{"formula": "α-GaN", "case": "Mg-Mn pair (Mg_{Ga}–Mn_{Ga}), charge -1, spin 2, about Cs symmetry, nucleus: Ga with 4 N at 1.93 to 1.95 Å, 3.18 Å from the atom with the most spin, mean of 2 alike", "xc": "HSE06", "⁶⁹Ga quadrupolar coupling constant CQ [MHz]": -4.15, "electric field gradient asymmetry parameter": 0.30, "spin-up minus spin-down electron count in the atom's Voronoi cell [electrons]": 0.009, "local s-channel spin population (PAW-sphere projection) [electrons]": 0.003, "p-projected spin magnetization within the atom's PAW sphere [electrons]": 0.004, "d-projected spin magnetization within the atom's PAW sphere [electrons]": 0.002}